Simulation summary

r²SCAN run on F at a (20-21)[1-210] STGB in hcp Ru, 1.39 solute atoms per nm² (remark: this method missed its lab check) finished: segregation energy at the most favorable segregation site, referenced to the lowest-energy bulk Ru site (negative means segregation is favorable) = -1.66 eV